[DFT (PBEsol)] Ru2PtAg [R3m]: wavenumber of the lowest-lying optical phonon at the Brillouin zone centre (negative if imaginary) = 66.78 cm⁻¹